Computed values

α-cristobalite SiO2 (101) with silanol number α_OH = 4.9 nm⁻² (single silanols), surface O atom (bonded to Si, and to Ta of the adsorbate; 0.1 Å above the adsorbate-free surface's top heavy atom) beside the adsorbed product of the step O-Ta(NMe2)4* + H2O → O-Ta(NMe2)3(OH)* + HNMe2 (earlier: Ta(NMe2)5 binds at O-H and loses NMe2 as HNMe2), adsorbate coverage of 0.61 per nm² by r2SCAN+rVV10 (remark: the product may have lower forms) → bond length O-Si 1.60 Å, bond length O-Ta (to the adsorbate) 1.96 Å